DFT results

When the (001) IrGd₂Te surface (P2₁/m) is calculated with r²SCAN+rVV10, the work function φ is 4.41 eV.